- KLaSe2 in R-3m: DFT-HSE06 theoretical bandgap 3.03 eV
- Cl–Si–Si–CH3 surface dimer under +1.5% strain: Quantum ESPRESSO (PBE, equivalent core) Si 2p core-level shift of the left atom 0.70 eV, Si 2p chemical shift for the right-hand atom 0.22 eV